Simulation summary

| compound | symmetry | functional | formation energy [eV per atom] |
|---|---|---|---|
| Sc2MoO6 | #150 | r2SCAN+rVV10 | -3.14 |